Bi on Si's site in β-Si3N4 in P63/m (in its lowest form at each charge) was studied in DD-r²SCAN (remark: not checked against measurements), where its lowest principal elastic dipole moment at charge -1 and E_F = E_v (positive sign: defect expands the lattice) equals 8.1 eV, its elastic dipole tensor, middle principal component, q = -1, E_F at VBM, positive if the defect expands the lattice equals 8.5 eV and its largest principal elastic dipole component, q = -1, Fermi level referenced to and set at the VBM (positive sign for lattice dilation) equals 35.8 eV.
the reaction Al(C2H5)2(acac)* → Al(C2H5)2* + acac* on Al-terminated θ-CuAl2(001) (acac: acetylacetonate) was studied in optB88-vdW//rev-vdW-DF2 (remark: this method puts whole depositions too far uphill; the surface itself rearranges), where its reaction energy E_rxn, non-interacting separate adsorbates equals 0.59 eV.
Within r2SCAN, interstitial Hf in monoclinic HfO2 in P21/c (net spin 0 μB at charge 0 and 1 μB at charge -1) is found to have a generalized coordinate change ΔQ, charge states 0/-1 of 9.36 amu^½ Å and a max. atomic displacement, 0/-1 of 0.60 angstrom.
A surface Mo atom (bonded to 10 Mo, and to 2 O and Ru of the adsorbate; 0.2 Å above the adsorbate-free surface's top heavy atom) beside reacted RuO4 (split into ORu (on Mo) and 3 × O (on Mo)) on clean (110) surface of molybdenum (coverage 0.89 per nm²) was studied in r²SCAN ΔSCF on r²SCAN+rVV10 geometries (remark: its lab check passed, but had no case like this; other products may be lower), where its BE(Mo 3d5/2) relative to the Fermi edge with single-line experimental calibration equals 228.22 eV, its Mo 3d5/2 relative binding energy (substrate line set to zero) equals 0.32 eV, its Mo 3d5/2 BE shift from the substrate line (initial-state part only) equals 0.47 eV and its final-state term of ΔE_B(Mo 3d5/2) relative to the substrate peak equals -0.15 eV.